Calculated properties

HSE run on V_In + 3 H near the a-HfO2/a-In2O3 interface, 3.0 Å into the amorphous In2O3 from interface 1 (remark: one site in one model; a metastable level; the glass itself may hold the carrier; includes a wider rearrangement of the stack; an unsure charge correction; this method missed its lab check) finished: transition level above valence band of amorphous In2O3 (+6/+4) = 1.95 eV